We ran r2SCAN on TiNi9Ga2 (space group P4/mmm) and found that its V$_{zz}$ at the Ti nucleus is 0.46 ×10²¹ V/m², its quadrupole asymmetry parameter for titanium is 0.00, its magnitude of the Ti quadrupole coupling constant is 2.76 MHz, its highest ν$_{NQR}$(Ti) is 0.592 MHz, its V$_{zz}$ at the Ga nucleus is 0.08 ×10²¹ V/m² and its quadrupole asymmetry parameter for gallium is 0.00.

We ran r2SCAN on SrZnPoO$_{5}$ (space group C2/c, No. 15) and found that its mean Bader effective charge Q$_{B}$ of Sr is 1.67 e, its mean Bader effective charge Q$_{B}$ of Zn is 1.35 e, its mean Bader effective charge Q$_{B}$ of Po is 3.01 e and its mean Bader effective charge Q$_{B}$ of O is -1.21 e.

When C$_{19}$H$_{14}$NP (space group P$\bar{1}$, No. 2) is calculated with r²SCAN+rVV10, the Bader volume averaged over C sites is 11.5 Å3, the Bader volume averaged over H sites is 6.7 Å3, the Bader volume averaged over P sites is 17.9 Å3 and the Bader volume averaged over N sites is 21.2 Å3.

We ran r2SCAN on Zn$_{4}$AsNI$_{2}$ (space group I$\bar{4}$, No. 82) and found that its electron eff. mass (ab plane) is 0.17 m_e and its electron effective mass along c is 0.18 m_e.

We ran r²SCAN+U on Ba$_{2}$MnCrO$_{6}$ (space group C2/m, No. 12) and found that its onset of opposite-spin states below the top of the valence band is 0.61 eV and its opposite-spin CBM relative to the overall CBM is 1.24 eV.

We ran r2SCAN on NiPd$_{2}$Ge$_{4}$ (space group R$\bar{3}$m, No. 166) and found that its Ni 3d contribution to N(E$_{F}$) in states per eV per Ni atom is 0.42, its Pd 4d contribution to N(E$_{F}$) in states per eV per Pd atom is 0.22, its Ge 4s contribution to N(E$_{F}$) in states per eV per Ge atom is 0.061 and its Ge 4p contribution to N(E$_{F}$) in states per eV per Ge atom is 0.31.

When HfZrTiNi$_{2}$Pd$_{2}$As$_{4}$ (space group Pm, No. 6) is calculated with r2SCAN, the arsenic 4p occupation number per atom is 3.8 and the centre of gravity of the occupied As 4p states with respect to the Fermi energy is -4.36 eV.

We ran r2SCAN on Ni$_{5}$AgZn$_{6}$ (space group Cmmm, No. 65) and found that its ε$_{2}$ at 0.5 eV excluding the intraband (Drude) term is 24, its ε$_{2}$ at 0.75 eV excluding the intraband (Drude) term is 22, its ε$_{2}$ at 1 eV excluding the intraband (Drude) term is 20, its ε$_{2}$ at 1.25 eV excluding the intraband (Drude) term is 19, its ε$_{2}$ at 1.5 eV excluding the intraband (Drude) term is 18 and its ε$_{2}$ at 2 eV excluding the intraband (Drude) term is 12.

When Li$_{2}$Mn$_{3}$O$_{7}$ (space group P$\bar{1}$, No. 2) is calculated with r²SCAN+U shifted to the HSE06 gap, the refractive index at 589 nm in a direction 36° from the a axis is 2.13, the refractive index at 589 nm at 43° to the c axis is 2.46 and the refractive index at 589 nm at 47° to the c axis is 2.48.

When Y$_{4}$P$_{3}$Te (space group P6$_{3}$/mmc, No. 194) is calculated with r2SCAN, the DOS at the Fermi level (SOC included) is 0.19 per eV per atom.

When Ba$_{2}$(NO$_{3}$)(OH)$_{3}$ (space group P$\bar{6}$2m, No. 189) is calculated with r2SCAN, the barium 5p occupation number per atom is 5.9, the centre of gravity of the occupied Ba 5p states with respect to the top of the valence band is -9.98 eV, the nitrogen 2p occupation number per atom is 1.8, the centre of gravity of the occupied N 2p states with respect to the top of the valence band is -8.34 eV, the hydrogen 1s occupation number per atom is 0.3 and the centre of gravity of the occupied H 1s states with respect to the top of the valence band is -4.22 eV.

We ran r2SCAN on NaScZrO4 (space group Pmc21) and found that its splitting of the top two valence bands is 0.00 eV.